Computed values

Within LAK on r²SCAN geometries, an O atom (bonded to 1 In and 2 Ga; 2.77 Å from the defect) at an O vacancy (charge +2; the missing O was bonded to 1 In, 2 Ga and 1 Zn; nearest metals Ga at 2.1 Å, Ga at 2.2 Å, In at 2.5 Å, Zn at 2.8 Å and Ga at 3.7 Å) in InGaZnO$_4$ (amorphous, low density, 5.53 g/cm³) (remark: such values missed their lab check; a learned potential made the glass) is found to have a ¹⁷O quadrupole coupling constant (C_Q) of 4.98 MHz. Within HSE06 on r²SCAN geometries, an O atom (bonded to 2 In and 1 Zn at 2.03 to 2.21 Å) in In-Ga-Zn oxide (amorphous, 4:2:3 metal atomic ratio) (pristine structure from quench run 6) (remark: such values missed their lab check; a learned potential made the glass) is found to have a ¹⁷O quadrupole coupling constant (C_Q) of -3.79 MHz. An O atom (bonded to 1 In and 2 Ga at 1.82 to 2.08 Å) in amorphous In-Ga oxide (In:Ga = 3:1) (defect-free, quenched sample 4) was studied in HSE06 on r²SCAN geometries (remark: such values missed their lab check; a learned potential made the glass), where its ¹⁷O quadrupole coupling constant (C_Q) equals 5.26 MHz. Within r2SCAN, an O atom (bonded to 1 Ga and 2 Zn at 1.83 to 1.93 Å) in In-Ga-Zn oxide (amorphous, 2:2:1 metal atomic ratio) (pristine structure from quench run 7) (remark: such values missed their lab check; a learned potential made the glass) is found to have a ¹⁷O quadrupole coupling constant (C_Q) of 4.72 MHz and an electric-field-gradient (EFG) asymmetry η of 0.22. Within r2SCAN, an O atom (bonded to 3 Ga; to 2 Ga and 1 Zn without the defect; 2.39 Å from the defect) at an O vacancy holding two H (charge 0; as two H on metals; the missing O was bonded to 1 Ga and 3 Zn; nearest metals Ga at 1.8 Å, Zn at 2.0 Å, Zn at 2.2 Å, Zn at 2.2 Å and Ga at 3.0 Å) in In-Ga-Zn oxide (amorphous, 1:3:2 metal atomic ratio) (remark: such values missed their lab check; a learned potential made the glass) is found to have a ¹⁷O quadrupole coupling constant (C_Q) of 5.68 MHz and an electric-field-gradient (EFG) asymmetry η of 0.57. An O atom (bonded to 3 In; 2.86 Å from the defect) at an O vacancy holding one H (charge -1; as H on metal; the missing O was bonded to 3 In; nearest metals In at 2.1 Å, In at 2.2 Å, In at 2.4 Å, Ga at 2.9 Å and In at 3.5 Å) in In-Ga-Zn oxide (amorphous, 10:1:1 metal atomic ratio) was studied in HSE06 on r²SCAN geometries (remark: such values missed their lab check; a learned potential made the glass; it may ionize in a larger cell; metals trap two of the electrons, and in HSE06 such forms are almost never as stable as charge +1; includes a lasting rearrangement of the glass), where its ¹⁷O quadrupole coupling constant (C_Q) equals 6.25 MHz. Within r2SCAN, an O atom (of a hydroxyl; neighbours Zn at 2.00 Å (which has 4 O), Zn at 2.03 Å (4 O), Zn at 2.08 Å (6 O); H at 1.002 Å; 1.0 Å from the defect) at interstitial H (charge +1; as a hydroxyl; nearest metals Zn at 2.4 Å, Zn at 2.4 Å, Zn at 2.5 Å, Zn at 2.7 Å and Zn at 2.8 Å) in In-Ga-Zn oxide (amorphous, 1:1:4 metal atomic ratio) (remark: such values missed their lab check; a learned potential made the glass) is found to have a ¹⁷O quadrupole coupling constant (C_Q) of -4.52 MHz and an electric-field-gradient (EFG) asymmetry η of 0.33. An O atom (bonded to 2 In and 1 Ga; 3.98 Å from the defect) at an O vacancy holding one H (charge -1; as H on metal; the missing O was bonded to 2 In and 1 Ga; nearest metals In at 1.7 Å, In at 1.8 Å, In at 2.1 Å, In at 3.0 Å and In at 3.6 Å) in In-Ga-Zn oxide (amorphous, 4:1:1 metal atomic ratio) was studied in HSE06 on r²SCAN geometries (remark: such values missed their lab check; a learned potential made the glass; it may ionize in a larger cell; metals trap two of the electrons, and in HSE06 such forms are almost never as stable as charge +1), where its ¹⁷O quadrupole coupling constant (C_Q) equals 5.20 MHz. Within HSE06 on r²SCAN geometries, an O atom (bonded to 2 Ga and 1 Zn; 2.63 Å from the defect) at an O vacancy holding one H (charge -1; as H on metal; the missing O was bonded to 2 Ga and 2 Zn; nearest metals Ga at 1.8 Å, Ga at 2.2 Å, Zn at 2.4 Å, Zn at 2.6 Å and Zn at 2.9 Å) in In-Ga-Zn oxide (amorphous, 1:3:6 metal atomic ratio) (remark: such values missed their lab check; a learned potential made the glass; metals trap two of the electrons, and in HSE06 such forms are almost never as stable as charge +1) is found to have a ¹⁷O quadrupole coupling constant (C_Q) of 4.59 MHz. An O atom (bonded to 2 In and 1 Ga; 3.93 Å from the defect) at interstitial H (charge -1; as a hydroxyl; nearest metals In at 2.8 Å, In at 2.8 Å, In at 2.9 Å, In at 3.0 Å and In at 3.1 Å) in In-Ga-Zn oxide (amorphous, 2:1:1 metal atomic ratio) was studied in r2SCAN (remark: such values missed their lab check; a learned potential made the glass; it may ionize in a larger cell; metals trap two of the electrons, and in HSE06 such forms are almost never as stable as charge +1; includes a lasting rearrangement of the glass), where its ¹⁷O quadrupole coupling constant (C_Q) equals 6.14 MHz and its electric-field-gradient (EFG) asymmetry η equals 0.75. Within LAK on r²SCAN geometries, an O atom (bonded to 1 In and 2 Zn; 3.21 Å from the defect) at an O vacancy holding one H (charge +1; as H on metal; the missing O was bonded to 1 In, 1 Ga and 2 Zn; nearest metals Zn at 2.0 Å, Zn at 2.0 Å, In at 2.2 Å, Ga at 2.5 Å and Zn at 3.4 Å) in In-Ga-Zn oxide (amorphous, 1:1:2 metal atomic ratio) (remark: such values missed their lab check; a learned potential made the glass) is found to have a ¹⁷O quadrupole coupling constant (C_Q) of 3.49 MHz.